Calculations on N,F-codoped polar orthorhombic ZrO2 (Pca2_1) with N on 1.56% and F on 1.56% of the anion sites (shift-across path via Pbcm (O crosses the cation planes), homogeneous reversal, Zr32O62NF cell, zero stress) with HSE06 on r²SCAN+rVV10 geometries (remark: not checked against measurements) yield a ΔE_sw (switching barrier) of 161.6 meV per formula unit.
With DFT-r2SCAN, we obtain for wurtzite GaN alloyed with Be and Sn at 12.5% and 12.5% of the cation sites, respectively (0 GPa, one Ga36Be6Sn6N48 quasirandom supercell, lowest of the unconstrained ferroelectric switching paths found, 48 formula units) (remark: not checked against measurements) a ΔE_sw (switching barrier) of 103.6 meV per formula unit.
Calculations on polar orthorhombic (Pca21) ZrO2 with Eu on 6.25% of the cation sites and compensating vacancies on 1.56% of the O sites (stress-free, one quasi-random Zr30Eu2O63 cell, uniform polarization reversal with the polar and spacer layers swapping roles) with DFT-PBEsol (remark: not checked against measurements) yield a ΔE_sw (switching barrier) of 20.0 meV per formula unit, an energy of the polarization-reversed state with respect to the starting state, for a fixed dopant arrangement of 6.5 meV per formula unit and a ½ΔP on switching, c-axis component of 48.1 μC/cm2.
With DFT-PBEsol, we obtain for polar orthorhombic (Pca21) HfO2 with Gd on 12.5% of the cation sites and compensating vacancies on 3.12% of the O sites (ε = 0% (biaxial), (001) film, Hf28Gd4O62 SQS supercell, uniform P reversal, spacer and polar layers trading places) (remark: not checked against measurements) a ΔE_sw (switching barrier) of 48.2 meV per formula unit, an energy of the polarization-reversed state with respect to the starting state, for a fixed dopant arrangement of 44.8 meV per formula unit and a ½ΔP on switching, c-axis component of 42.4 μC/cm2.
With r²SCAN+rVV10, we obtain for polar orthorhombic (Pca21) ZrO2 with Ca on 6.25% of the cation sites and compensating vacancies on 3.12% of the O sites ((001) film, 0% biaxial strain, Zr30Ca2O62 SQS cell, homogeneous polarization switching via Pbcm with O crossing the cation planes) (remark: not checked against measurements; the polar phase is strongly distorted) a ΔE_sw (switching barrier) of 161.8 meV per formula unit, an energy of the polarization-reversed state with respect to the starting state, for a fixed dopant arrangement of 10.8 meV per formula unit and a ½ΔP on switching, c-axis component of 78.0 μC/cm2.
Calculations on polar orthorhombic (Pca21) Hf0.5Zr0.5O2 with Be on 3.12% of the cation sites and compensating vacancies on 1.56% of the O sites ((111) epitaxial film, biaxial strain of +2%, alloy modelled by one Zr16Hf15BeO63 SQS, spatially uniform switching via a tetragonal structure) with DFT-PBEsol (remark: not checked against measurements) yield a ΔE_sw (switching barrier) of 31.7 meV per formula unit, an energy of the polarization-reversed state with respect to the starting state, for a fixed dopant arrangement of 22.9 meV per formula unit and a ½ΔP on switching, c-axis component of 40.6 μC/cm2.
Calculations on Pca2₁ ZrO2 with Ba on 3.12% and Nb on 6.25% of the cation sites (no applied stress, one quasirandom Zr29Nb2BaO64 supercell, single-domain homogeneous reversal by way of the T phase (P4_2/nmc)) with DFT-r2SCAN (remark: not checked against measurements) yield a ΔE_sw (switching barrier) of 34.7 meV per formula unit, an energy of the polarization-reversed state with respect to the starting state, for a fixed dopant arrangement of -6.8 meV per formula unit and a ½ΔP on switching, c-axis component of 50.8 μC/cm2.
With r²SCAN+rVV10, we obtain for polar orthorhombic (Pca21) Hf0.5Zr0.5O2 ((011) film at 0% biaxial strain, one quasi-random Hf16Zr16O64 cell, uniform polarization reversal with oxygen crossing the cation planes, through Pbcm) (remark: not checked against measurements) a ΔE_sw (switching barrier) of 151.0 meV per formula unit, a ½ΔP on switching, c-axis component of 67.3 μC/cm2 and an out-of-plane component of the spontaneous polarization (P_s) of 47.5 μC/cm2.
Calculations on wurtzite Al0.67Sc0.33N with Zn on 4.17% of the cation sites and O on 4.17% of the anion sites (stress-free, one quasi-random Al30Sc16Zn2N46O2 cell, lowest unconstrained path found for polarization reversal in 48 formula units) with DFT-PBEsol (remark: not checked against measurements) yield a ΔE_sw (switching barrier) of 62.9 meV per formula unit.
Calculations on polar orthorhombic (space group No. 29) ZrO2 co-substituted with La (3.12% of cation sites) and Sc (3.12% of cation sites) plus compensating O-site vacancies (1.56% of O sites) (no applied stress, one quasirandom Zr30LaScO63 supercell, single-domain homogeneous reversal by way of the T phase (P4_2/nmc)) with HSE06 on r²SCAN+rVV10 geometries (remark: not checked against measurements) yield a ΔE_sw (switching barrier) of 32.0 meV per formula unit.